| Compound | Symmetry | Case | Functional | Remark | Theoretical band gap Eg [eV] |
|---|---|---|---|---|---|
| Mg2ZnCd2HgTe6 | Cm | - | HSE06 hybrid DFT | - | 1.75 |
| MoCo3SiGe3 | P1 | - | DFT (PBEsol) | - | 0.00 |
| VHf2S2Se4 | #8 | isolated sheet, 2 layers thick | rev-vdW-DF2 | - | 0.00 |
| GaCu2Ni3 (100) surface | #65 | 3.7 Å thick film | HSEsol+SOC | - | 0.00 |
| PtV2Mn3C2 | #8 | - | DFT (PBEsol) | - | 0.00 |
| Ir5InAl4 | P4/mmm | - | optPBE-vdW | - | 0.00 |
| Ba2Bi2S5 | C2/m | - | HISS+SOC | doubtful: the k-points may have missed a band edge, or a crossing of bands | 1.50 |
| ZnHg2Cd2S5 | #8 | - | r2SCAN meta-GGA | - | 0.86 |
| Ru2LaGeN (100) surface | #63 | 7.9 Å thick film | r2SCAN meta-GGA | - | 0.00 |
| Sn2SSe3 | #8 | isolated sheet, 1-layer slab | rVV10 | - | 0.67 |
| RhPt5Pd4 | P4/mmm | (101) surface, 10.9 Å film | HSE06 hybrid DFT | - | 0.00 |
| HfBa2Se4 | #139 | - | HSE06 hybrid DFT | - | 1.17 |